At the r2SCAN level, a neutral K vacancy in KMgAs in Pmmn (under -3% of biaxial strain in the (100) plane (on the ordered crystal's own axes), 24-atom cell) (remark: doubtful: the moment doesn't fit the electron count, so bands are partly filled on this k-mesh) shows a net spin magnetic moment per cell of 0.777 μB and a max. atomic spin moment m_s of 0.050 μB. According to PBE, P substituting for O (site 6 of 6) in InGa3O6 in Cm (1 in 18) has a net spin magnetic moment per cell of 1 μB and a max. atomic spin moment m_s of 0.334 μB. At the PBE level, Si replacing B (Si_{B}) in KBBF (Be2KBO3F2) in R32 (1 out of 4) shows a net spin magnetic moment per cell of 1 μB and a max. atomic spin moment m_s of 0.250 μB. According to LDA, a neutral As-on-Ga antisite (As_{Ga}) (site 4 of 4) in Al2Ga4As5Sb in P3m1 (36 atoms per supercell) has a net spin magnetic moment per cell of 0.000 μB and a max. atomic spin moment m_s of 0.000 μB. According to PBE0, Cd replacing Al (Cd_{Al}) (6-fold site) in Al2YSc3N6 in C2 (1 out of 6) (remark: doubtful) has a net spin magnetic moment per cell of 0.250 μB and a max. atomic spin moment m_s of 0.064 μB. At the vdW-DF-C09 level, a neutral lattice vacancy (V_{C}) (site 2 of 2) in hexagonal graphite (C) (48 atoms per supercell) (remark: doubtful) shows a net spin magnetic moment per cell of 0.231 μB and a max. atomic spin moment m_s of 0.080 μB. According to PBEsol, Bi replacing Sn (Bi_{Sn}) in Sn3SiO8 in R-3 (1 out of 6) (remark: doubtful: the moment doesn't fit the electron count, so bands are partly filled on this k-mesh) has a net spin magnetic moment per cell of 0.867 μB and a max. atomic spin moment m_s of 0.165 μB. At the r2SCAN level, Sc replacing Ti (Sc_{Ti}) (site 1 of 2) in Ti3SrBa2O9 in Pm (1 out of 6) shows a net spin magnetic moment per cell of 0.988 μB and a max. atomic spin moment m_s of 0.080 μB. At the r2SCAN level, a neutral Ge vacancy (V_{Ge}) (site 1 of 2) in ZrHfGe2O8 in I-4 (24 atoms per supercell) shows a net spin magnetic moment per cell of 4 μB and a max. atomic spin moment m_s of 0.670 μB. According to PBE, Al substituting for Zr in Ba2ZrPbO6 in P4/mmm (1 in 4) has a net spin magnetic moment per cell of 1 μB and a max. atomic spin moment m_s of 0.112 μB. At the PBE+D3(BJ) level, a neutral I interstitial in CsCl-type CsI in Pm-3m (32-atom cell) (remark: doubtful) shows a net spin magnetic moment per cell of 1 μB. According to PBEsol, a neutral O vacancy (Vac_{O}) (site 1 of 8) in VTiHf2O8 in Pm (24 atoms per supercell) has a net spin magnetic moment per cell of 2 μB and a max. atomic spin moment m_s of 0.722 μB. According to PBE, Pt replacing Li (Pt_{Li}) in Zn3LiSbO6 in R-3c (1 out of 4) has a net spin magnetic moment per cell of 1.074 μB and a max. atomic spin moment m_s of 0.707 μB. At the LDA level, a substitutional Ag impurity (Ag_{Fe}) in bcc Fe in Im-3m (1 out of 32) (remark: doubtful) shows a net spin magnetic moment per cell of 68.03 μB. At the WC level, C replacing N (C_{N}) (next to 6 Sc) in Sc4YN5 in C2/m (1 out of 15) (remark: doubtful) shows a net spin magnetic moment per cell of 0.089 μB and a max. atomic spin moment m_s of 0.024 μB. At the PBE level, F replacing O (F_{O}) in columbite TiO2 (1 out of 16) shows a net spin magnetic moment per cell of 0.998 μB and a max. atomic spin moment m_s of 0.276 μB.